Simulation summary

With GW (G0W0 from r2SCAN), we obtain for InAl₂As₃ (100) (Pmn2₁, No. 31) (6.2 Å thick layer) a theoretical direct band gap of 1.891 eV.
Calculations on Ba₂GeO₂Te₂ (010) (P2₁/m, No. 11) (12.8 Å thick layer) with HSE06 yield a theoretical direct band gap of 2.146 eV.
With r2SCAN+D3(BJ)-ATM, we obtain for ScIn₃GaN₅ (100) (Imm2, No. 44) (6.9 Å thick layer) (remark: doubtful: the cells may differ in a second way, such as a distortion that only some of them made, so their differences needn't come from the stated change) a theoretical direct band gap of 1.007 eV.
Calculations on Pb₄SnS₅ (C2/m, No. 12) with HISS+SOC yield a theoretical direct band gap of 0.303 eV.
With HSE06, we obtain for the (010) surface of La6PtSe5 (C2/m) (6.4 Å film) a theoretical direct band gap of 0.380 eV.
With HSE06, we obtain for the (010) surface of Ga2BP3 (Cm) (16.3 Å film) a theoretical direct band gap of 1.490 eV.
Calculations on FrCuO₂ (100) (Cmcm, No. 63) (13.7 Å thick layer) with r2SCAN+D4 yield a theoretical direct band gap of 1.352 eV.
Calculations on MgCd₂SSe₂ (100) (Imm2, No. 44) (12.6 Å thick layer) with r2SCAN yield a theoretical direct band gap of 2.232 eV.
With HISS, we obtain for a (100) film of Li5CuO4 (about 10 Å thick (on the ordered crystal's own axes), with K for the outermost Li) a theoretical direct band gap of 1.425 eV.
With HSE12, we obtain for Y₃Sc₂InN₆ (100) (C2/m, No. 12) (10.0 Å thick layer) a theoretical direct band gap of 1.972 eV.
With HISS, we obtain for BaMgS₂ (010) (Pmmn, No. 59) (12.5 Å thick layer) a theoretical direct band gap of 3.405 eV.
Calculations on the (010) surface of MgHg2Te3 (Imm2) (20.6 Å film) with HSE06 yield a theoretical direct band gap of 1.331 eV.
With HSE03, we obtain for TaPtAl (F-43m, No. 216) a theoretical direct band gap of 1.050 eV.
Calculations on RbGeSbBr₆ (11-20) (P312, No. 149) (10.8 Å thick layer) with sX-LDA yield a theoretical direct band gap of 2.657 eV.
With HSE12s+SOC, we obtain for KTlSe₂ (I4/mcm, No. 140) a theoretical direct band gap of 1.896 eV.
Calculations on strontium iodide (010) (Pbca, No. 61) (22.7 Å thick layer) with HSE06 yield a theoretical direct band gap of 4.596 eV.